Calculated properties

When a Ba₅Bi₂O₂(0 1 0) slab [#12] (slab thickness = 11.1 Å) is calculated with HISS, the theoretical smallest direct gap is 0.396 eV.

When an ordered Mg₀.₂Hg₀.₈S₀.₂Te₀.₈(1 0 0) slab [#119] (slab thickness = 9.1 Å) is calculated with r2SCAN, the theoretical smallest direct gap is 0.875 eV.

We ran r2SCAN on a K₂Mg₂Si₂O₇(101̄0) slab [#162] (slab thickness = 4.4 Å) and found that its theoretical smallest direct gap is 3.836 eV.

When an ordered Cd₀.₂₅Hg₀.₅Zn₀.₂₅S(112̄0) slab [#156] (slab thickness = 4.0 Å) is calculated with PBEsol, the theoretical smallest direct gap is 1.827 eV.